Computed values

With PBEsol, we obtain for K4Se5S (space group Cm) an electron band mass of 0.46 mₑ.
With PBE, we obtain for cesium strontium chloride (space group Cmcm) an electron band mass of 0.43 mₑ.
Calculations on Sb8S6Te5Se (space group Pm) with r2SCAN+D3(BJ) yield an electron band mass of 0.29 mₑ.
Calculations on YLaGe2O7 (space group C2) with PBE yield an electron band mass of 0.46 mₑ.
With PBEsol, we obtain for MgZnSe2 (space group P3m1) an electron band mass of 0.13 mₑ.
With PBEsol, we obtain for Cs4HfZrBr12 (space group R-3m) (remark: doubtful) an electron band mass of 1.80 mₑ.
Calculations on ScYSi2O7 (space group C2) with MS2 yield an electron band mass of 1.77 mₑ.
Calculations on a sheet of BiSbTe3 (space group R3m) (2 ML) with r2SCAN+D3(BJ) yield an electron band mass of 0.11 mₑ.
With GLLB-SC, we obtain for TiSiC2 (space group P3m1) an electron band mass of 0.79 mₑ.
Calculations on MgBe3O4 (space group Cm) with r2SCAN yield an electron band mass of 0.48 mₑ.
Calculations on a sheet of Ga2TeSe (space group P6_3mc) (1 monolayer) with PBE+D3(BJ) yield an electron band mass of 0.16 mₑ.
Calculations on a sheet of bismuth tellurium iodide (space group P6_3mc) (4 ML) with PBEsol+D3 yield an electron band mass of 0.35 mₑ.
Calculations on NaLi7F8 (space group Fm-3m) with PBE yield an electron band mass of 0.80 mₑ.
Calculations on Hf2ZrS4Te2 (space group C2/m) with optB88-vdW (remark: doubtful) yield an electron band mass of 0.65 mₑ.
Calculations on ScAlO3 (space group R-3) with PBE yield an electron band mass of 2.46 mₑ.
With r2SCAN+D3(BJ), we obtain for Al3PAs2 (space group P3m1) an electron band mass of 0.32 mₑ.
Calculations on Hf3SSe5 (space group R3) with r2SCAN+D3(BJ) yield an electron band mass of 0.51 mₑ.
Calculations on HgZn2Se3 (space group Imm2) with PBE+D3(BJ) yield an electron band mass of 0.04 mₑ.
Calculations on a sheet of Ga4Se3S (space group Cm) (4 ML) with LDA yield an electron band mass of 0.14 mₑ.
With PBE, we obtain for Ga2LaYO6 (space group R32) an electron band mass of 0.49 mₑ.
Experiment gives CuI (cubic (Td)) an electron mass of 0.3 m_e (single crystal). With GLLB-SC, we obtain for copper monoiodide (space group P3m1) an electron band mass of 0.23 mₑ.
Calculations on Cd2Zn2SeTe3 (space group Pmm2) with PBE yield an electron band mass of 0.06 mₑ.
Calculations on a sheet of Ga2Te2ClI (space group P2/m) (2 ML) with PBE+D3(BJ) (remark: doubtful) yield an electron band mass of 0.47 mₑ.
Calculations on NaLiH4N2 (space group Fdd2) with PBEsol yield an electron band mass of 0.45 mₑ.
Calculations on Sr3CaPb2Ti2O12 (space group P-4) with PBE yield an electron band mass of 0.40 mₑ.
With LDA, we obtain for W2MoS5Se (space group Cm) (remark: doubtful) an electron band mass of 0.56 mₑ.
With PBE, we obtain for Ba4F4ICl3 (space group I4mm) an electron band mass of 0.61 mₑ.
Calculations on Y3Ga4AlN8 (space group C222) with PBEsol yield an electron band mass of 0.24 mₑ.
Calculations on Ti2SnGeO8 (space group Immm) with r2SCAN yield an electron band mass of 0.67 mₑ.
With PBEsol, we obtain for Ba3Ta2O8 (space group R-3m) an electron band mass of 0.42 mₑ.
With PBE, we obtain for LiAg3Cl4 (space group C2/m) an electron band mass of 0.31 mₑ.
Calculations on GeSb2Se2Te2 (space group R3m) with r2SCAN (remark: doubtful) yield an electron band mass of 0.18 mₑ.